dissociative attachment process e + GeH(OH)$_{3}$ → H + Ge(OH)$_{3}$⁻ in the gas phase
functional: CCSD(T)//ωB97X-D3(BJ)
remark: not checked against measurements
thermochemical reaction threshold ΔE(0 K): 1.08 eV

amorphous In2O3, O atom (bonded to 4 In at 2.11 to 2.36 Å), defect-free, quenched sample 1
functional: r²SCAN
remark: such values missed their lab check; a learned potential made the glass
¹⁷O quadrupolar coupling constant C_Q: 3.25 MHz
EFG tensor asymmetry: 0.83

H interstitial in amorphous In-Ga-Zn-O (In:Ga:Zn = 1:3:2), charge state -1, hydroxyl group, bonds O–Ga 1.84 Å, O–Zn 2.15 Å, O–In 2.64 Å, nearest H···O contact 1.71 Å
functional: r²SCAN
remark: a learned potential made the glass; this method's wavenumbers just missed their lab check
harmonic O–H bond-stretching wavenumber: 3162 cm^-1
r(O–H): 0.994 angstrom
q$_{Bader}$(H): 0.63 e

cubic ZrZn [Pm$\bar{3}$m]
functional: rev-vdW-DF2
ω$_{max}$ (no LO–TO splitting): 242 cm^-1
ZPE: 0.027 eV atom⁻¹
S$_{vib}$ at 298 K per mole of formula units: 72.6 J/(mol K)

amorphous HfO2 with 6.7 OH per nm², HfCl4 adsorbed on a full inhibitor layer of butylphosphonic acid (bound by BuPO3H2 + OH* → PC4H10O3* + H2O; 3.3 per nm²), less one molecule per cell,, 1.19 nm² cell
functional: ωB97M-V//r2SCAN+rVV10
remark: not checked against measurements; includes a rearrangement of the surface; one patch of a glass that a learned potential made
energy change on adsorption of the intact molecule (negative if bound): -2.09 eV

orthorhombic LiSr$_{2}$Ge$_{3}$ [Fddd], crystal structure from r²SCAN, cell edges a, b, c in order of increasing length
functional: HSE06 + Boltzmann transport with a constant mean free path
remark: the same calculation in r2SCAN missed its lab check; its Fermi surface is small, so slight doping could change this greatly; so anisotropic that a polycrystal's value can lie far from the mean
ordinary low-field Hall coefficient R$_{H}$ for B ∥ a at 295 K (negative for electrons): 115 ×10⁻¹⁰ m³/C
ordinary R$_{H}$ at 295 K (H ∥ b, low-field limit, negative if electron-like): 61.3 ×10⁻¹⁰ m³/C
low-field ordinary Hall coefficient R$_{H}$ at 295 K for B ∥ c: -134 ×10⁻¹⁰ m³/C
ordinary R$_{H}$ at 295 K (low-field limit, directional average, negative if electron-like): 14.1 ×10⁻¹⁰ m³/C

an isolated pair of neutral H and Cd atoms, lowest electronic state found, relative to the separate atoms
functional: scalar-relativistic r2SCAN
remark: not checked against measurements
interaction energy ΔE$_{int}$ at 0.25 Å: 633.2 eV
interaction energy ΔE$_{int}$ at 0.3 Å: 431.8 eV
interaction energy ΔE$_{int}$ at 0.35 Å: 300.5 eV
interaction energy ΔE$_{int}$ at 0.4 Å: 212.1 eV
interaction energy ΔE$_{int}$ at 0.45 Å: 152.1 eV
interaction energy ΔE$_{int}$ at 0.5 Å: 110.8 eV

La2Ir7 [R-3m], r2SCAN structure
functional: r2SCAN + Boltzmann transport with a constant mean free path
remark: this method missed its lab check
ordinary low-field Hall coefficient R$_{H}$ for B ∥ a at 295 K (negative for electrons): 1.92 ×10⁻¹⁰ m³/C
low-field ordinary Hall coefficient R$_{H}$ at 295 K for B ∥ c: 2.70 ×10⁻¹⁰ m³/C
ordinary R$_{H}$ at 295 K (low-field limit, directional average, negative if electron-like): 2.18 ×10⁻¹⁰ m³/C

orthorhombic IrSi [Pnma], atomic site-swapping disorder, LRO parameter 0.76, ordered = 1, random = 0
functional: GGA-PBEsol
remark: the lattice partly rebuilt itself on relaxing; a cell changed shape, which a film might not allow
mass density: 12.6 g cm⁻³
(V − V$_{perfect}$)/V$_{perfect}$ at equal number of lattice sites (uncertainty ≥ 0.5 pp): 3.1 %

WCl6 adsorbed on bare Co(0001), coverage 1.19 per nm², intact
functional: r2SCAN+rVV10
remark: partly dissociated, with a bond stretched by over 18%; at best metastable, as a reacted form is lower in r2SCAN+rVV10
shortest Cl_ads–Co_surf bond distance: 2.31 angstrom
largest change in tungsten-chlorine bond length on adsorption: 0.509 angstrom

gas-phase dissociative ionization e⁻ + ZrMeCl3 → ZrCl3⁺ + CH3 + 2 e⁻
functional: PBE0-D3(BJ)//ωB97X-D3(BJ)
remark: not checked against measurements
thermochemical reaction threshold ΔE(0 K): 10.76 eV

single Cl-for-O substitution in an amorphous InGaZnO$_{4}$ model obtained by cooling at 3 K ps⁻¹, O site, original bond lengths 1.99 Å (Zn), 2.03 Å (In), 2.05 Å (In), Fermi energy at the CBM, relative to ½Cl$_{2}$ and ½O$_{2}$
functional: HSE
remark: a learned potential made the glass; not checked against measurements; one site in one model; includes a lasting rearrangement of the glass
formation energy in charge state -1: 2.70 eV

elementary step cyclo[C(C(C)(CH$_{3}$))CHCHC(CH$_{2}$)CHCH]* + O* -> cyclo[C(C(C)(CH$_{2}$))CHCHC(CH$_{2}$)CHCH]* + OH* on the Ru(0001) surface
functional: harmonic transition-state theory on r2SCAN+rVV10//rev-vdW-DF2
remark: the same calculation in rev-vdW-DF2 missed its lab check on barriers; the barrier may be too low, as DFT didn't follow the whole path
log10 of the forward rate constant in site⁻¹ s⁻¹ at 200 °C and unit coverages: -3.7
log10 of the forward rate constant in site⁻¹ s⁻¹ at 300 °C and unit coverages: -0.8
log10 of the forward rate constant in site⁻¹ s⁻¹ at 400 °C and unit coverages: 1.2
log10 k$_{b}$ (s⁻¹ per site, unit coverages) at 300 °C: 6.3

Ge–O bond cleavage by aqueous F⁻ in Ge(OH)$_{3}$-OSi(OH)$_{3}$ (a cluster model of SiGe oxide), explicit solvation by 3 further H2O, 1 mol dm⁻³ etchant, by an associative mechanism
functional: LC-ωPBE-D3(BJ)/SMD//B3LYP-D4
remark: this method missed its lab check
ΔG‡(25 °C, largest rise from reactants or any earlier minimum): 62.0 kJ/mol
log10 of the pseudo-first-order Eyring rate constant per bond in s⁻¹ at 25 °C and 1 mol/L etchant: 1.9

cubic LiPdIn$_{2}$ [Fm$\bar{3}$m]
functional: r²SCAN
cell parameter a: 6.5544 angstrom

F⁻-promoted hydrolytic rupture of the silicon–silicon bond in a Si(OH)$_{3}$-SiH$_{3}$ cluster representing silicon in aqueous medium, explicit solvation by 3 further H2O, 1 mol dm⁻³ etchant, by an associative mechanism
functional: LC-ωPBE-D3(BJ)/SMD//B3LYP-D4
remark: this method missed its lab check
ΔG of the reactant complex vs. separated reactants (25 °C): 11.3 kJ/mol
ΔG‡(TS1) vs. separated reactants (Si–O formation, 25 °C): 63.7 kJ/mol
ΔG of the first intermediate (adduct) vs. separated reactants at 25 °C: 61.6 kJ/mol
G(TS2) − G(separated reactants) for Si–Si cleavage with H transfer at 25 °C: 89.8 kJ/mol
G(INT2) − G(separated reactants) at 25 °C (bond broken, new group on the center): 58.2 kJ/mol
free energy of the third transition state (3 hydrogen transfers) relative to the isolated reactants at 25 °C: 54.1 kJ/mol